Relaxed structures from a DFT study of the reaction SiMe3(NMe2) → SiMe3* + NMe2* (dissociative adsorption) on bare Re(0001)

They can include metastable forms and reference structures, such as a clean host or a free molecule. Learned potentials proposed many of the starting structures, and made any amorphous part.

A slab (C5H15NRe64Si), relaxed in r2SCAN+rVV10 with the first 32 atoms held:
86
Lattice="11.006 0 0 -5.503 9.5315 0 0 0 25" pbc="T T F"
Re 0 1.589 6
Re 2.752 1.589 6
Re 5.503 1.589 6
Re 8.255 1.589 6
Re -1.376 3.971 6
Re 1.376 3.971 6
Re 4.127 3.971 6
Re 6.879 3.971 6
Re -2.752 6.354 6
Re 0 6.354 6
Re 2.752 6.354 6
Re 5.503 6.354 6
Re -4.127 8.737 6
Re -1.376 8.737 6
Re 1.376 8.737 6
Re 4.127 8.737 6
Re 1.376 0.794 8.226
Re 4.127 0.794 8.226
Re 6.879 0.794 8.226
Re 9.63 0.794 8.226
Re 0 3.177 8.226
Re 2.752 3.177 8.226
Re 5.503 3.177 8.226
Re 8.255 3.177 8.226
Re -1.376 5.56 8.226
Re 1.376 5.56 8.226
Re 4.127 5.56 8.226
Re 6.879 5.56 8.226
Re -2.752 7.943 8.226
Re 0 7.943 8.226
Re 2.752 7.943 8.226
Re 5.503 7.943 8.226
Re 0.001 1.588 10.512
Re 2.761 1.578 10.542
Re 5.488 1.58 10.538
Re 8.255 1.588 10.513
Re -1.375 3.972 10.519
Re 1.375 3.973 10.513
Re 4.127 3.974 10.512
Re 6.879 3.973 10.513
Re -2.752 6.356 10.512
Re 0.001 6.353 10.513
Re 2.751 6.354 10.522
Re 5.503 6.356 10.517
Re -4.124 8.739 10.528
Re 1.378 8.736 10.512
Re 4.128 8.737 10.517
Re -1.38 8.751 10.542
Re 1.36 0.804 12.612
Re 6.898 0.792 12.593
Re 9.626 0.794 12.603
Re -0.007 3.18 12.604
Re 2.742 3.199 12.586
Re 5.511 3.195 12.593
Re 8.259 3.18 12.61
Re -1.377 5.552 12.604
Re 1.375 5.56 12.616
Re 4.126 5.565 12.605
Re 6.877 5.556 12.603
Re -2.751 7.925 12.612
Re 0.014 7.923 12.586
Re 2.756 7.939 12.606
Re 5.491 7.936 12.599
Re 4.141 0.802 12.728
H 0.891 0.637 14.869
H -3.127 7.6 14.867
H 6.497 0.814 14.991
H 5.333 2.835 14.992
N 4.384 0.942 15.134
H 3.576 2.911 15.264
H 0.18 8.787 15.262
C 5.668 0.315 15.521
C 4.486 2.367 15.522
H 1.453 2.088 15.727
H -1.595 7.36 15.735
C 1.409 1 15.776
C -2.558 7.869 15.777
Si 3.042 0.168 16.088
H 5.866 0.434 16.594
H 0.73 0.731 16.594
H 4.688 2.477 16.595
H -3.137 7.418 16.592
C 3.43 0.391 17.912
H 3.473 1.436 18.222
H -1.146 9.436 18.221
H -2.883 9.455 18.479

A slab (C5H15NRe64Si), relaxed in r2SCAN+rVV10 with the first 32 atoms held:
86
Lattice="11.006 0 0 -5.503 9.5315 0 0 0 25" pbc="T T F"
Re 0 1.589 6
Re 2.752 1.589 6
Re 5.503 1.589 6
Re 8.255 1.589 6
Re -1.376 3.971 6
Re 1.376 3.971 6
Re 4.127 3.971 6
Re 6.879 3.971 6
Re -2.752 6.354 6
Re 0 6.354 6
Re 2.752 6.354 6
Re 5.503 6.354 6
Re -4.127 8.737 6
Re -1.376 8.737 6
Re 1.376 8.737 6
Re 4.127 8.737 6
Re 1.376 0.794 8.226
Re 4.127 0.794 8.226
Re 6.879 0.794 8.226
Re 9.63 0.794 8.226
Re 0 3.177 8.226
Re 2.752 3.177 8.226
Re 5.503 3.177 8.226
Re 8.255 3.177 8.226
Re -1.376 5.56 8.226
Re 1.376 5.56 8.226
Re 4.127 5.56 8.226
Re 6.879 5.56 8.226
Re -2.752 7.943 8.226
Re 0 7.943 8.226
Re 2.752 7.943 8.226
Re 5.503 7.943 8.226
Re 0.014 1.58 10.537
Re 2.741 1.578 10.542
Re 5.503 1.586 10.512
Re 8.254 1.588 10.514
Re -1.376 3.972 10.514
Re 1.375 3.974 10.512
Re 4.127 3.974 10.511
Re 6.878 3.972 10.519
Re -2.75 6.356 10.512
Re 0 6.355 10.519
Re 2.751 6.355 10.522
Re 5.501 6.353 10.511
Re -1.378 8.739 10.525
Re 1.375 8.737 10.519
Re 4.125 8.736 10.512
Re -4.124 8.752 10.541
Re 4.142 0.804 12.612
Re 6.884 0.795 12.605
Re 9.613 0.793 12.596
Re -0.008 3.192 12.595
Re 2.757 3.2 12.584
Re 5.511 3.181 12.601
Re 8.252 3.179 12.612
Re -1.374 5.556 12.605
Re 1.376 5.566 12.608
Re 4.127 5.56 12.613
Re 6.879 5.552 12.602
Re -2.753 7.925 12.612
Re 0.01 7.937 12.603
Re 2.746 7.94 12.608
Re 5.486 7.927 12.585
Re 1.368 0.798 12.727
H 4.193 1.526 14.784
H -3.35 7.517 14.792
H 10.08 0.754 15.048
H 0.258 2.806 15.044
N 1.188 0.902 15.162
H 2.016 2.859 15.302
H 5.412 8.737 15.298
C -0.086 0.265 15.564
C 1.1 2.324 15.564
H 4.99 0.316 15.804
C 4.145 1.006 15.76
H -1.91 7.433 15.821
C -2.929 7.822 15.77
Si 2.542 0.122 16.096
H 4.317 1.801 16.493
H -3.537 7.282 16.503
H 10.74 0.369 16.642
H 0.914 2.427 16.642
C 2.206 0.323 17.932
H 2.181 1.364 18.259
H -4.213 9.365 18.265
H -2.468 9.375 18.463

A slab (C5H15NRe64Si), relaxed in r2SCAN+rVV10 with the first 32 atoms held:
86
Lattice="11.006 0 0 -5.503 9.5315 0 0 0 25" pbc="T T F"
Re 0 1.589 6
Re 2.752 1.589 6
Re 5.503 1.589 6
Re 8.255 1.589 6
Re -1.376 3.971 6
Re 1.376 3.971 6
Re 4.127 3.971 6
Re 6.879 3.971 6
Re -2.752 6.354 6
Re 0 6.354 6
Re 2.752 6.354 6
Re 5.503 6.354 6
Re -4.127 8.737 6
Re -1.376 8.737 6
Re 1.376 8.737 6
Re 4.127 8.737 6
Re 1.376 0.794 8.226
Re 4.127 0.794 8.226
Re 6.879 0.794 8.226
Re 9.63 0.794 8.226
Re 0 3.177 8.226
Re 2.752 3.177 8.226
Re 5.503 3.177 8.226
Re 8.255 3.177 8.226
Re -1.376 5.56 8.226
Re 1.376 5.56 8.226
Re 4.127 5.56 8.226
Re 6.879 5.56 8.226
Re -2.752 7.943 8.226
Re 0 7.943 8.226
Re 2.752 7.943 8.226
Re 5.503 7.943 8.226
Re -0.001 1.586 10.512
Re 2.767 1.58 10.537
Re 5.493 1.585 10.549
Re 8.255 1.587 10.513
Re -1.375 3.971 10.519
Re 1.374 3.973 10.509
Re 4.13 3.972 10.517
Re 6.877 3.971 10.514
Re -2.754 6.354 10.509
Re 0.001 6.352 10.509
Re 2.753 6.355 10.521
Re 5.503 6.356 10.519
Re -4.13 8.736 10.518
Re 1.378 8.738 10.517
Re 4.128 8.736 10.522
Re -1.375 8.756 10.535
Re 1.363 0.797 12.597
Re 6.891 0.787 12.609
Re 9.633 0.797 12.606
Re -0.002 3.18 12.608
Re 2.741 3.194 12.584
Re 5.503 3.191 12.615
Re 8.264 3.18 12.597
Re -1.374 5.554 12.607
Re 1.374 5.559 12.612
Re 4.122 5.569 12.603
Re 6.885 5.564 12.6
Re -2.755 7.927 12.591
Re 0.008 7.926 12.585
Re 2.757 7.937 12.607
Re 5.496 7.939 12.608
Re 4.117 0.786 12.735
H 5.961 3.483 14.824
H 7.244 0.513 14.933
H 1.775 0.663 14.986
H -2.464 8.211 15.024
N 3.892 0.621 15.146
H -0.697 8.228 15.237
H 2.519 2.241 15.343
C 2.576 1.172 15.55
H 4.351 3.76 15.548
C -1.627 8.721 15.528
C 5.312 3.264 15.695
C 6.824 0.583 15.948
Si 5.192 1.457 16.109
H 1.294 9.095 16.341
H 7.561 1.146 16.53
H 5.82 3.772 16.524
H 2.375 0.99 16.613
H -1.783 8.593 16.609
C 4.713 1.37 17.923
H 3.847 1.99 18.161
H 4.518 0.359 18.282
H 5.554 1.759 18.504

A slab (C5H15NRe64Si), relaxed in r2SCAN+rVV10 with the first 32 atoms held:
86
Lattice="11.006 0 0 -5.503 9.5315 0 0 0 25" pbc="T T F"
Re 0 1.589 6
Re 2.752 1.589 6
Re 5.503 1.589 6
Re 8.255 1.589 6
Re -1.376 3.971 6
Re 1.376 3.971 6
Re 4.127 3.971 6
Re 6.879 3.971 6
Re -2.752 6.354 6
Re 0 6.354 6
Re 2.752 6.354 6
Re 5.503 6.354 6
Re -4.127 8.737 6
Re -1.376 8.737 6
Re 1.376 8.737 6
Re 4.127 8.737 6
Re 1.376 0.794 8.226
Re 4.127 0.794 8.226
Re 6.879 0.794 8.226
Re 9.63 0.794 8.226
Re 0 3.177 8.226
Re 2.752 3.177 8.226
Re 5.503 3.177 8.226
Re 8.255 3.177 8.226
Re -1.376 5.56 8.226
Re 1.376 5.56 8.226
Re 4.127 5.56 8.226
Re 6.879 5.56 8.226
Re -2.752 7.943 8.226
Re 0 7.943 8.226
Re 2.752 7.943 8.226
Re 5.503 7.943 8.226
Re 2.749 1.592 10.501
Re 5.508 1.58 10.547
Re 8.246 1.585 10.509
Re -1.377 3.972 10.495
Re 1.38 3.974 10.496
Re 4.133 3.972 10.514
Re 6.876 3.975 10.516
Re -2.756 6.35 10.505
Re 0 6.369 10.523
Re 2.757 6.353 10.504
Re 5.503 6.354 10.512
Re -4.124 8.743 10.526
Re 4.127 8.744 10.516
Re 0.005 1.575 10.563
Re -1.364 8.736 10.551
Re 1.359 8.744 10.565
Re 4.054 0.825 12.631
Re 0.002 3.227 12.579
Re 2.753 3.181 12.598
Re 5.5 3.186 12.597
Re 8.263 3.192 12.586
Re 4.116 5.549 12.609
Re -1.39 5.557 12.579
Re 1.39 5.556 12.577
Re 6.89 5.552 12.606
Re -2.766 7.932 12.583
Re 2.771 7.926 12.575
Re 5.501 7.898 12.578
Re 1.374 0.762 12.73
Re 6.943 0.825 12.686
Re 9.671 0.775 12.678
Re -0.005 7.909 12.701
N -0.011 0.779 14.423
H 0.071 6.938 14.629
Si 5.421 0.087 14.72
H 7.856 1.168 14.69
H 0.001 2.916 14.743
H 5.487 8.182 14.791
C -0.013 1.96 15.298
C -0.032 7.804 15.333
C 5.468 9.147 15.326
C 7.016 0.916 15.378
H 3.103 0.393 15.681
H 3.985 1.931 15.703
C 4.079 0.853 15.838
H 6.747 1.858 15.859
H -0.915 1.98 15.923
H 0.876 1.97 15.942
H -0.963 7.599 15.866
H 4.555 9.151 15.934
H 0.829 7.691 15.997
H -4.664 9.152 15.989
H 7.46 0.224 16.1
H 4.402 0.652 16.868

A slab (C5H15NRe64Si), relaxed in r2SCAN+rVV10 with the first 32 atoms held:
86
Lattice="11.006 0 0 -5.503 9.5315 0 0 0 25" pbc="T T F"
Re 0 1.589 6
Re 2.752 1.589 6
Re 5.503 1.589 6
Re 8.255 1.589 6
Re -1.376 3.971 6
Re 1.376 3.971 6
Re 4.127 3.971 6
Re 6.879 3.971 6
Re -2.752 6.354 6
Re 0 6.354 6
Re 2.752 6.354 6
Re 5.503 6.354 6
Re -4.127 8.737 6
Re -1.376 8.737 6
Re 1.376 8.737 6
Re 4.127 8.737 6
Re 1.376 0.794 8.226
Re 4.127 0.794 8.226
Re 6.879 0.794 8.226
Re 9.63 0.794 8.226
Re 0 3.177 8.226
Re 2.752 3.177 8.226
Re 5.503 3.177 8.226
Re 8.255 3.177 8.226
Re -1.376 5.56 8.226
Re 1.376 5.56 8.226
Re 4.127 5.56 8.226
Re 6.879 5.56 8.226
Re -2.752 7.943 8.226
Re 0 7.943 8.226
Re 2.752 7.943 8.226
Re 5.503 7.943 8.226
Re 0.001 1.588 10.512
Re 2.761 1.578 10.542
Re 5.489 1.58 10.538
Re 8.255 1.588 10.513
Re -1.375 3.972 10.52
Re 1.375 3.973 10.513
Re 4.127 3.974 10.512
Re 6.879 3.973 10.513
Re -2.752 6.355 10.512
Re 0.001 6.353 10.513
Re 2.751 6.354 10.522
Re 5.503 6.356 10.517
Re -4.124 8.739 10.527
Re 1.378 8.736 10.512
Re 4.128 8.737 10.517
Re -1.38 8.751 10.542
Re 1.361 0.804 12.611
Re 6.898 0.792 12.593
Re 9.626 0.794 12.603
Re -0.007 3.18 12.604
Re 2.742 3.199 12.586
Re 5.511 3.195 12.593
Re 8.259 3.18 12.61
Re -1.377 5.553 12.604
Re 1.375 5.56 12.616
Re 4.126 5.566 12.606
Re 6.877 5.557 12.603
Re -2.751 7.925 12.611
Re 0.014 7.923 12.587
Re 2.756 7.939 12.605
Re 5.492 7.936 12.599
Re 4.14 0.802 12.728
H 0.889 0.632 14.87
H -3.122 7.597 14.873
H 6.496 0.809 14.993
H 5.335 2.83 14.992
N 4.383 0.94 15.134
H 3.579 2.911 15.266
H 0.176 8.783 15.259
C 5.666 0.31 15.521
C 4.488 2.364 15.523
H 1.452 2.089 15.717
C 1.408 1.001 15.774
H -1.597 7.36 15.752
C -2.561 7.87 15.785
Si 3.04 0.169 16.09
H 5.862 0.425 16.595
H 0.728 0.739 16.594
H 4.691 2.474 16.596
H -3.145 7.423 16.598
C 3.425 0.399 17.914
H 3.461 1.446 18.221
H -1.149 9.451 18.226
H -2.886 9.46 18.481

A slab (C5H15NRe64Si), relaxed in r2SCAN+rVV10 with the first 32 atoms held:
86
Lattice="11.006 0 0 -5.503 9.5315 0 0 0 25" pbc="T T F"
Re 0 1.589 6
Re 2.752 1.589 6
Re 5.503 1.589 6
Re 8.255 1.589 6
Re -1.376 3.971 6
Re 1.376 3.971 6
Re 4.127 3.971 6
Re 6.879 3.971 6
Re -2.752 6.354 6
Re 0 6.354 6
Re 2.752 6.354 6
Re 5.503 6.354 6
Re -4.127 8.737 6
Re -1.376 8.737 6
Re 1.376 8.737 6
Re 4.127 8.737 6
Re 1.376 0.794 8.226
Re 4.127 0.794 8.226
Re 6.879 0.794 8.226
Re 9.63 0.794 8.226
Re 0 3.177 8.226
Re 2.752 3.177 8.226
Re 5.503 3.177 8.226
Re 8.255 3.177 8.226
Re -1.376 5.56 8.226
Re 1.376 5.56 8.226
Re 4.127 5.56 8.226
Re 6.879 5.56 8.226
Re -2.752 7.943 8.226
Re 0 7.943 8.226
Re 2.752 7.943 8.226
Re 5.503 7.943 8.226
Re -0.001 1.588 10.513
Re 2.765 1.584 10.541
Re 5.488 1.586 10.542
Re 8.257 1.588 10.512
Re -1.375 3.97 10.519
Re 1.377 3.972 10.512
Re 4.129 3.968 10.527
Re 6.877 3.971 10.513
Re -2.752 6.354 10.512
Re 0.001 6.354 10.515
Re 2.752 6.354 10.518
Re 5.502 6.354 10.518
Re -4.129 8.736 10.511
Re 1.378 8.736 10.513
Re 4.126 8.737 10.522
Re -1.375 8.754 10.537
Re 1.353 0.79 12.585
Re 6.902 0.79 12.585
Re 9.63 0.795 12.615
Re -0.005 3.182 12.605
Re 2.737 3.185 12.607
Re 5.518 3.188 12.617
Re 8.263 3.183 12.6
Re -1.376 5.556 12.611
Re 1.376 5.562 12.606
Re 4.123 5.573 12.6
Re 6.884 5.566 12.602
Re -2.763 7.928 12.592
Re 0.009 7.927 12.596
Re 2.756 7.943 12.608
Re 5.496 7.94 12.604
Re 4.127 0.781 12.727
H 5.556 3.737 14.773
H 2.166 3.023 14.905
H -0.307 8.242 14.998
H -2.658 8.362 15.038
N 4.113 0.529 15.144
H 1.99 0.376 15.243
H 6.203 0.144 15.311
H 6.609 2.495 15.516
C -0.254 9.199 15.543
C -2.624 9.344 15.536
C 5.698 3.079 15.655
C 2.608 3.026 15.916
Si 4.197 2.077 16.094
H 2.77 4.074 16.183
H 5.885 3.791 16.468
H 1.83 2.625 16.573
H -0.292 8.957 16.613
H -2.655 9.156 16.618
C 4.389 1.644 17.911
H 5.383 1.258 18.145
H 3.649 0.933 18.282
H 4.26 2.567 18.484

A slab (C5H15NRe64Si), relaxed in r2SCAN+rVV10 with the first 32 atoms held:
86
Lattice="11.006 0 0 -5.503 9.5315 0 0 0 25" pbc="T T F"
Re 0 1.589 6
Re 2.752 1.589 6
Re 5.503 1.589 6
Re 8.255 1.589 6
Re -1.376 3.971 6
Re 1.376 3.971 6
Re 4.127 3.971 6
Re 6.879 3.971 6
Re -2.752 6.354 6
Re 0 6.354 6
Re 2.752 6.354 6
Re 5.503 6.354 6
Re -4.127 8.737 6
Re -1.376 8.737 6
Re 1.376 8.737 6
Re 4.127 8.737 6
Re 1.376 0.794 8.226
Re 4.127 0.794 8.226
Re 6.879 0.794 8.226
Re 9.63 0.794 8.226
Re 0 3.177 8.226
Re 2.752 3.177 8.226
Re 5.503 3.177 8.226
Re 8.255 3.177 8.226
Re -1.376 5.56 8.226
Re 1.376 5.56 8.226
Re 4.127 5.56 8.226
Re 6.879 5.56 8.226
Re -2.752 7.943 8.226
Re 0 7.943 8.226
Re 2.752 7.943 8.226
Re 5.503 7.943 8.226
Re -0.001 1.586 10.513
Re 2.767 1.58 10.537
Re 5.493 1.585 10.549
Re 8.255 1.587 10.513
Re -1.375 3.971 10.52
Re 1.374 3.973 10.509
Re 4.13 3.972 10.517
Re 6.877 3.97 10.514
Re -2.753 6.354 10.509
Re 0.001 6.352 10.509
Re 2.753 6.355 10.52
Re 5.503 6.356 10.519
Re -4.13 8.736 10.518
Re 1.378 8.738 10.517
Re 4.128 8.736 10.522
Re -1.375 8.756 10.535
Re 1.363 0.797 12.597
Re 6.892 0.787 12.608
Re 9.633 0.797 12.607
Re -0.002 3.18 12.608
Re 2.741 3.194 12.584
Re 5.504 3.191 12.615
Re 8.264 3.179 12.598
Re -1.374 5.554 12.607
Re 1.374 5.559 12.612
Re 4.122 5.569 12.602
Re 6.885 5.565 12.6
Re -2.755 7.927 12.591
Re 0.008 7.926 12.584
Re 2.757 7.938 12.607
Re 5.496 7.939 12.608
Re 4.117 0.786 12.735
H 5.965 3.485 14.813
H 7.104 0.296 14.939
H 1.773 0.644 14.982
H -2.44 8.2 15.031
N 3.889 0.622 15.149
H -0.674 8.243 15.243
H 2.5 2.229 15.346
C 2.567 1.159 15.55
H 4.347 3.766 15.524
C -1.611 8.722 15.534
C 5.307 3.272 15.68
C 6.801 0.572 15.962
Si 5.18 1.47 16.112
H 7.596 1.212 16.356
H 5.81 3.787 16.508
H 1.3 9.172 16.534
H 2.365 0.973 16.612
H -1.764 8.595 16.614
C 4.687 1.412 17.923
H 3.836 2.057 18.149
H 4.46 0.408 18.289
H 5.534 1.78 18.508

A slab (C5H15NRe64Si), relaxed in r2SCAN+rVV10 with the first 32 atoms held:
86
Lattice="11.006 0 0 -5.503 9.5315 0 0 0 25" pbc="T T F"
Re 0 1.589 6
Re 2.752 1.589 6
Re 5.503 1.589 6
Re 8.254 1.589 6
Re -1.376 3.971 6
Re 1.376 3.971 6
Re 4.127 3.971 6
Re 6.879 3.971 6
Re -2.752 6.354 6
Re 0 6.354 6
Re 2.752 6.354 6
Re 5.503 6.354 6
Re -4.127 8.737 6
Re -1.376 8.737 6
Re 1.376 8.737 6
Re 4.127 8.737 6
Re 1.376 0.794 8.226
Re 4.127 0.794 8.226
Re 6.879 0.794 8.226
Re 9.63 0.794 8.226
Re 0 3.177 8.226
Re 2.752 3.177 8.226
Re 5.503 3.177 8.226
Re 8.254 3.177 8.226
Re -1.376 5.56 8.226
Re 1.376 5.56 8.226
Re 4.127 5.56 8.226
Re 6.879 5.56 8.226
Re -2.752 7.943 8.226
Re 0 7.943 8.226
Re 2.752 7.943 8.226
Re 5.503 7.943 8.226
Re 0.014 1.58 10.537
Re 2.742 1.579 10.542
Re 5.503 1.587 10.512
Re 8.253 1.588 10.513
Re -1.376 3.972 10.513
Re 1.376 3.974 10.511
Re 4.128 3.973 10.513
Re 6.878 3.972 10.519
Re -2.751 6.355 10.512
Re 0.001 6.355 10.517
Re 2.751 6.354 10.522
Re 5.502 6.353 10.513
Re -1.379 8.739 10.527
Re 1.375 8.737 10.518
Re 4.125 8.736 10.512
Re -4.124 8.751 10.541
Re 4.141 0.803 12.611
Re 6.883 0.794 12.604
Re 9.611 0.793 12.593
Re -0.007 3.195 12.593
Re 2.761 3.199 12.587
Re 5.511 3.179 12.603
Re 8.251 3.179 12.611
Re -1.374 5.557 12.601
Re 1.378 5.565 12.606
Re 4.128 5.561 12.616
Re 6.879 5.552 12.604
Re -2.752 7.926 12.61
Re 0.011 7.936 12.598
Re 2.748 7.938 12.605
Re 5.489 7.923 12.587
Re 1.363 0.802 12.728
H 4.606 0.615 14.879
H -2.378 7.6 14.877
H 10.008 0.827 14.983
H 0.174 2.842 14.985
N 1.115 0.946 15.132
H 1.931 2.912 15.258
H 5.311 8.798 15.265
C -0.173 0.328 15.518
C 1.019 2.372 15.517
H 4.047 2.081 15.713
H -3.924 7.365 15.72
C 4.087 0.993 15.779
C -2.958 7.868 15.779
Si 2.452 0.167 16.091
H 10.632 0.453 16.59
H 4.763 0.736 16.603
H 0.816 2.487 16.59
H -2.396 7.411 16.602
C 2.057 0.391 17.914
H 2.007 1.437 18.222
H -4.37 9.43 18.22
H -2.634 9.461 18.483
